Computed values

AuMo gate on a-ZrO2
functional: r2SCAN with HSE06 band edges
remark: a learned potential made the glass; doubtful
hole Schottky barrier: 3.538 eV

crystalline CuRh on amorphous HfO2 with 7 O/nm² between them
functional: r2SCAN with HSE06 band edges
remark: a learned potential made the glass; doubtful
hole Schottky barrier: 1.941 eV

largely disordered Zr3Y gate on a-ZrO2, with 2 O/nm² at the interface
functional: r2SCAN with HSE06 band edges
remark: a learned potential made the glass; doubtful
hole Schottky barrier: 4.401 eV

Pb3Zn gate on a-HfO2
functional: r2SCAN with HSE06 band edges
remark: a learned potential made the glass; doubtful
hole Schottky barrier: 3.855 eV

a-HfO1.71N0.19 gate dielectric on 4H-SiC
functional: r2SCAN with hybrid band edges
remark: a learned potential made the glass
valence band discontinuity (hole barrier): 1.491 eV

crystalline Nb3YC4 gate on a-Al2O3, with 2 O/nm² at the interface
functional: r2SCAN with HSE06 band edges
remark: a learned potential made the glass; doubtful
hole Schottky barrier: 4.576 eV

crystalline Ru3W gate on a-HfO2
functional: r2SCAN with HSE06 band edges
remark: a learned potential made the glass; doubtful
hole Schottky barrier: 3.638 eV

Nb3Fe gate on a-Al2O3
functional: r2SCAN with HSE06 band edges
remark: a learned potential made the glass; doubtful
hole Schottky barrier: 4.44 eV